DD-PBE0 on HSE06 geometries gives Ti on Zr's site next to a vacancy of O in monoclinic ZrO2 in P21/c (charge +1, spin 1/2, on the O site with 3 Zr at a mean 2.09 Å, about C1 symmetry, nucleus: O with 1 Ti at 1.95 Å and 2 Zr at 2.11 to 2.17 Å, 1.95 Å from the atom with the most spin) (remark: the sign means little, as η is near 1) a ¹⁷O CQ of -1.27 MHz.